Calculated properties

formula	space group	system	method	remark	result	experimental value
cotunnite hafnium oxide	Pnma	point defect Ru_Hf, 1 in 8	DFT-PBEsol	-	substitution energy 9.3 eV	-
chalcopyrite silver aluminum sulfide	-	-	rev-vdW-DF2	-	computed widest gap near the Fermi level 1.889 eV; computed gap between filled and empty levels 1.889 eV	band gap 3.13 eV (chalcopyrite)
YSeO₃F	P2₁/m	(010) face, 7.0 Å film	HISS	-	ionization potential 8.1 eV	-
La₂Au₃AgSi₄	P4̄m2	point defect Pd_Au (5-fold site), 1 in 12	DFT-r2SCAN	-	lattice constant a 4.392 Å; lattice constant c 10.21 Å; mean distance from the doped site to its 5 nearest neighbours 2.434 Å; change in volume per atom -0.498 %	-
ScIn₃GaN₅	R3m	-	PET-OMat-S (machine-learned potential)	-	formation energy -0.4 eV/atom	-
Ti₄CoPd	P4/mmm	point defect Vac_Co⁰, 24-atom cell, from the pure elements	r2SCAN+rVV10	-	formation energy 2.1 eV	-
Hf₂ZrAl	P4/mmm	point defect Hf_Zr⁰, 32-atom cell, from the pure elements	DFT (LDA)	doubtful: it includes the strain energy of another functional's geometry	formation energy 0.1 eV	-
Zn3AsCl3	Pm	P substituting for As, 1 in 4	DFT-r2SCAN	-	computed widest gap near the Fermi level 1.708 eV; computed gap between filled and empty levels 1.708 eV	-
NbMoS₃Se	-	point defect Br_Se in a sheet, 1 in 6	DFT-HSE06	-	computed widest gap near the Fermi level 1.190 eV; computed gap between filled and empty levels 0.000 eV	-
Ga₃Al₄N₃As₄	Imm2	point defect Si_As (site 2 of 4), 25% Si	DFT-PBEsol	doubtful	density of states within about 0.4 eV of the Fermi level 0.188 states/eV per atom	-
L12 VIr₃	-	point defect Au_Ir, 1 in 24	r2SCAN+D3(BJ)-ATM+SOC	-	density of states within about 0.4 eV of the Fermi level 0.677 states/eV per atom	-
VMo	Fd3̄m	point defect Va_V⁰, 32-atom cell, V-rich	PET-OMat-S (machine-learned potential)	-	formation energy 3.4 eV	-